Simulation summary

Calculations on CoNi4Ag3 in #65 with N12 yield a net magnetization of 0.42 μB per atom. Calculations on the (010) surface of CdSnAsSb in Cc (9.0 Å film) with HSE06 yield an electron affinity of 4.11 eV. Calculations on the neutral Zn vacancy (site 1 of 2) in MgCd2ZnO4 in #8 (supercell size: 32 atoms) with MN15 (remark: doubtful) yield a theoretical largest energy gap near the Fermi level of 2.256 eV. With GGA-PBEsol, we obtain for Ca2Au3Ga4Al in #21 a N(E) within ~0.4 eV of EF of 0.403 states/eV per atom.